First-principles data

ZnTe (zinc telluride) (space group F-43m, no. 216), H–N defect pair (H_i–N_Te), charge 0, C3v symmetry by PBEsol at r2SCAN's lattice → H–N bond length at the defect (64-site supercell, single k-point) 1.036 Å
wurtzite gallium mononitride (space group P6_3mc, no. 186), H–Cd defect pair (H_i–Cd_Ga), charge 0, Cs symmetry by PBEsol at r2SCAN's lattice → H-N bond distance at the defect site 1.044 Å, d(H···N) from the defect H to the closest acceptor it faces 2.178 Å
h-boron nitride, H in an interstitial position (H_i), at the measured lattice, charge +1, C3v symmetry by PBEsol → H-N bond distance at the defect site 1.058 Å, d(H···N) from the defect H to the closest acceptor it faces 2.462 Å
monoclinic HfO2 (space group P21/c), N on O's site next to interstitial H, charge +2, at a 3-fold site of O, C1 symmetry by HSE06 at r2SCAN's lattice → H-N bond distance at the defect site 1.018 Å, d(H···O) from the defect H to the closest acceptor it faces 2.111 Å